When the Cu-C pair (Cu on Ru's site and interstitial C) in RuAl (Pm-3m) (CsCl type structure, 108-site supercell, 3.73 Å apart, sharing 1 host neighbour, C beside 2 Al and 4 Ru) is calculated with r2SCAN meta-GGA, the d_min(C-Al) is 1.92 Å.